Computed values

| formula | system | functional | remark | result |
|---|---|---|---|---|
| freestanding (110)-oriented ZrO2 thin film 8 cation layers thick, cut from the ferroelectric orthorhombic Pca2_1 phase | bulk P along [001], NH-substituted surfaces (1 O replaced per 37 Å² on each) | r2SCAN+rVV10 | not checked against measurements; sensitive to the arrangement of H; the k-mesh can miss a band edge | mean ionization potential (IP) of the top and bottom surfaces 5.52 eV; electron affinity averaged over both surfaces 1.72 eV; calculated electronic band gap (counting any surface states) 3.79 eV |
| freestanding (100)-oriented Hf0.5Zr0.5O2 thin film 6 cation layers thick, cut from the ferroelectric orthorhombic Pca2_1 phase | c-axis polarization, alternating hafnium and zirconium planes, HF uptake of 2 per 26 Å² per side | r2SCAN+rVV10 | not checked against measurements; sensitive to the arrangement of H; the k-mesh can miss a band edge | IE (positive polar face) 7.60 eV; ionisation potential at the negatively polarised face 7.78 eV; EA (positive polar face) 3.10 eV; electron affinity E_vac − E_C on the side with negative bound polarization charge 3.28 eV; calculated electronic band gap (counting any surface states) 4.50 eV |